First-principles data

rev-vdW-DF2 predicts that MoOF3 adsorbed on Mo(111) (remark: some starts fell apart, so it may be short-lived) has a ΔZPE_ads of 0.02 eV, a net QTAIM charge on the adsorbate of -2.01 e, an adsorption-induced work function shift Δφ for a surface area of 1.2 nm² per adsorbate of 0.47 eV and a top harmonic vibrational frequency of the adsorbed species of 536 cm⁻¹.
rev-vdW-DF2 predicts that adsorbed CH3 on Ru(10-15) has a ΔZPE_ads of 0.11 eV, a net QTAIM charge on the adsorbate of -0.28 e, an adsorption-induced work function shift Δφ for a surface area of 1.35 nm² per adsorbate of -0.13 eV and a top harmonic vibrational frequency of the adsorbed species of 3009 cm⁻¹.